1. 4-formula-unit perovskite SrTiO₃ cell containing 1 Ga and 1 Nb in place of Ti atoms, lowest arrangement found, stress-free, space group P4: r2SCAN+rVV10 (remark: not checked against measurements) mean bond length of Ti 1.954 Å, shortest bond of Ti 1.888 Å, effective coordination number of Ti 5.9, largest displacement of Ti from its ideal site 0.06 Å, largest displacement of O from its ideal site 0.34 Å
2. anatase cell of 8 TiO₂ units with aluminum replacing 1 of the titanium atoms and 1 Li in the interstices, lowest arrangement found, stress-free, space group P222: r2SCAN+rVV10 (remark: not checked against measurements) mean bond length of Ti 1.948 Å, effective coordination number of Ti 6, mean bond length of Al 1.905 Å, effective coordination number of Al 6, mean bond length of Li 1.880 Å, effective coordination number of Li 4
3. rutile-structured TiO₂ with Ti-site co-substitution of 2 Y and 1 Mo per 8-f.u. supercell, lowest arrangement found, stress-free, space group Imm2: r2SCAN+rVV10 (remark: not checked against measurements) mean bond length of Ti 1.919 Å, shortest bond of Ti 1.785 Å, effective coordination number of Ti 5.1, largest displacement of Ti from its ideal site 0.44 Å, mean bond length of Mo 1.787 Å, shortest bond of Mo 1.744 Å
4. anatase TiO2 with 2 Y for Ti and 1 W for Ti in 8 formula units, lowest arrangement found, stress-free, space group P1: r2SCAN+rVV10 (remark: not checked against measurements; the anatase cell is partly reconstructed) mean bond length of Ti 1.925 Å, effective coordination number of Ti 5.5, mean bond length of Y 2.297 Å, effective coordination number of Y 6.6, mean bond length of W 1.850 Å, effective coordination number of W 4.9
5. lanthanum-doped TiO₂ anatase (2 La in place of titanium and 1 vacant oxygen site in 24 formula units), lowest arrangement found, stress-free, space group Pmm2: r2SCAN+rVV10 (remark: not checked against measurements; the anatase cell is partly reconstructed; its symmetry isn't settled) mean bond length of Ti 1.939 Å, shortest bond of Ti 1.677 Å, effective coordination number of Ti 5.7, largest displacement of Ti from its ideal site 0.36 Å, mean bond length of La 2.515 Å, shortest bond of La 2.179 Å
6. anatase phase of TiO₂, (101) film at +0.5% biaxial strain, space group C2/m: r2SCAN+rVV10 (remark: not checked against measurements) mean bond length of Ti 1.948 Å, shortest bond of Ti 1.925 Å, effective coordination number of Ti 6, largest displacement of Ti from its ideal site 0.01 Å, largest displacement of O from its ideal site 0.01 Å
7. (Al, Sb) co-doped anatase TiO₂ (1 Al_Ti + 1 Sb_Ti in 16 f.u.), lowest arrangement found, stress-free, space group Pmm2: r2SCAN+rVV10 (remark: not checked against measurements) mean bond length of Ti 1.944 Å, shortest bond of Ti 1.886 Å, effective coordination number of Ti 5.9, largest displacement of Ti from its ideal site 0.09 Å, mean bond length of Al 1.910 Å, shortest bond of Al 1.900 Å
8. α-PbO₂ phase of TiO₂ with 1 silicon in place of titanium per 16 formula units, stress-free, space group C2: r2SCAN+rVV10 (remark: not checked against measurements; the α-PbO2-type cell's phonons weren't tested) mean bond length of Ti 1.940 Å, effective coordination number of Ti 5.6, mean bond length of Si 1.808 Å, effective coordination number of Si 5.9
9. (Nd, H) co-doped rutile TiO₂ (1 Ti-site Nd and 1 interstitial H in 8 f.u.), lowest arrangement found, stress-free, space group P1: r2SCAN+rVV10 (remark: not checked against measurements; the rutile cell is partly reconstructed) mean bond length of Ti 1.925 Å, shortest bond of Ti 1.801 Å, effective coordination number of Ti 5.2, largest displacement of Ti from its ideal site 0.41 Å, mean bond length of Nd 2.324 Å, shortest bond of Nd 2.246 Å
10. α-PbO₂-type TiO₂ supercell (16 formula units) containing 2 Nd on the Ti sublattice and 1 oxygen vacancy, lowest arrangement found, stress-free, space group P1: r2SCAN+rVV10 (remark: not checked against measurements; the α-PbO2-type cell is partly reconstructed; the α-PbO2-type cell's phonons weren't tested) mean bond length of Ti 1.926 Å, effective coordination number of Ti 5.2, mean bond length of Nd 2.414 Å, effective coordination number of Nd 7.1
11. (Sr, Ta) co-doped anatase TiO₂ (1 Sr_Ti + 2 Ta_Ti in 8 f.u.), lowest arrangement found, stress-free, space group P1: r2SCAN+rVV10 (remark: not checked against measurements) mean bond length of Ti 1.932 Å, effective coordination number of Ti 5.5, mean bond length of Ta 1.974 Å, effective coordination number of Ta 5.9, mean bond length of Sr 2.406 Å, effective coordination number of Sr 5.7
12. anatase TiO2 with 1 La for Ti and 1 P for Ti in 8 formula units, lowest arrangement found, stress-free, space group P1: r2SCAN+rVV10 (remark: not checked against measurements; the anatase cell is probably only metastable; the anatase cell is partly reconstructed) mean bond length of Ti 1.905 Å, shortest bond of Ti 1.740 Å, effective coordination number of Ti 5, largest displacement of Ti from its ideal site 0.62 Å, mean bond length of La 2.429 Å, shortest bond of La 2.286 Å
13. rutile-structured TiO₂ with Ti-site co-substitution of 1 In and 1 Ta per 8-f.u. supercell, lowest arrangement found, stress-free, space group P1: r2SCAN+rVV10 (remark: not checked against measurements; functionals give different space groups) mean bond length of Ti 1.954 Å, shortest bond of Ti 1.853 Å, effective coordination number of Ti 5.8, largest displacement of Ti from its ideal site 0.17 Å, mean bond length of In 2.118 Å, shortest bond of In 2.088 Å
14. anatase TiO2 with 1 Ca for Ti and 2 Ta for Ti in 8 formula units, lowest arrangement found, stress-free, space group P1: r2SCAN+rVV10 (remark: not checked against measurements) mean bond length of Ti 1.933 Å, effective coordination number of Ti 5.5, mean bond length of Ta 1.971 Å, effective coordination number of Ta 5.9, mean bond length of Ca 2.275 Å, effective coordination number of Ca 5.7
15. zinc-doped TiO₂ anatase (1 Zn in place of titanium and 1 vacant oxygen site in 16 formula units), lowest arrangement found, stress-free, space group Pm: r2SCAN+rVV10 (remark: not checked against measurements) mean bond length of Ti 1.932 Å, shortest bond of Ti 1.784 Å, effective coordination number of Ti 5.7, largest displacement of Ti from its ideal site 0.22 Å, mean bond length of Zn 2.023 Å, shortest bond of Zn 1.937 Å
16. anatase TiO2 with 1 Er for Ti and 1 F for O in 8 formula units, lowest arrangement found, stress-free, space group Cmm2: r2SCAN+rVV10 (remark: not checked against measurements) mean bond length of Ti 1.937 Å, shortest bond of Ti 1.863 Å, effective coordination number of Ti 5.8, largest displacement of Ti from its ideal site 0.27 Å, mean bond length of Er 2.194 Å, shortest bond of Er 2.106 Å
17. a (100) superlattice of rutile TiO2 and GeO2, 1 and 3 cation planes in turn, stress-free, space group P2/m: r2SCAN+rVV10 (remark: not checked against measurements) mean bond length of Ti 1.941 Å, shortest bond of Ti 1.925 Å, effective coordination number of Ti 6, largest displacement of Ti from its ideal site 0.00 Å, mean bond length of Ge 1.892 Å, shortest bond of Ge 1.883 Å
18. a (110) superlattice of rutile TiO2 and SiO2, 2 and 2 cation planes in turn, stress-free, space group Pmma: r2SCAN+rVV10 (remark: not checked against measurements) mean bond length of Ti 1.905 Å, shortest bond of Ti 1.869 Å, effective coordination number of Ti 5.9, largest displacement of Ti from its ideal site 0.10 Å, mean bond length of Si 1.827 Å, shortest bond of Si 1.773 Å
19. α-PbO2-type TiO2 with 1 Mg for Ti and 2 Ta for Ti in 16 formula units, lowest arrangement found, stress-free, space group C2: r2SCAN+rVV10 (remark: not checked against measurements; the α-PbO2-type cell's phonons weren't tested) mean bond length of Ti 1.941 Å, effective coordination number of Ti 5.5, mean bond length of Mg 2.052 Å, effective coordination number of Mg 5.9, mean bond length of Ta 1.968 Å, effective coordination number of Ta 5.7
20. rutile TiO2 with 1 Be for Ti and 2 interstitial H in 8 formula units, lowest arrangement found, stress-free, space group P1: r2SCAN+rVV10 (remark: not checked against measurements; the rutile cell is partly reconstructed) mean bond length of Ti 1.934 Å, shortest bond of Ti 1.770 Å, effective coordination number of Ti 5.4, largest displacement of Ti from its ideal site 0.22 Å, mean bond length of Be 1.640 Å, shortest bond of Be 1.586 Å
21. anatase cell of 8 TiO₂ units with yttrium replacing 1 of the titanium atoms and 1 H in the interstices, lowest arrangement found, stress-free, space group P1: r2SCAN+rVV10 (remark: not checked against measurements) mean bond length of Ti 1.940 Å, effective coordination number of Ti 5.7, mean bond length of Y 2.216 Å, effective coordination number of Y 5.8, mean bond length of H 0.972 Å, effective coordination number of H 1
22. α-PbO₂-type TiO₂ supercell (16 formula units) containing 2 Al on the Ti sublattice and 1 oxygen vacancy, lowest arrangement found, stress-free, space group P1: r2SCAN+rVV10 (remark: not checked against measurements; the α-PbO2-type cell's phonons weren't tested) mean bond length of Ti 1.935 Å, effective coordination number of Ti 5.4, mean bond length of Al 1.841 Å, effective coordination number of Al 4.9
23. brookite TiO₂ with 3 Ti replaced by Si in a cell of 8 formula units, one quasi-random cell, stress-free, space group P1: r2SCAN+rVV10 (remark: not checked against measurements; the brookite cell's phonons weren't tested) mean bond length of Ti 1.931 Å, effective coordination number of Ti 5.8, mean bond length of Si 1.797 Å, effective coordination number of Si 5.9
24. anatase TiO2 with 1 Al for Ti and 1 P for Ti in 16 formula units, lowest arrangement found, stress-free, space group P1: r2SCAN+rVV10 (remark: not checked against measurements) mean bond length of Ti 1.937 Å, effective coordination number of Ti 5.7, mean bond length of Al 1.870 Å, effective coordination number of Al 4.9, mean bond length of P 1.549 Å, effective coordination number of P 4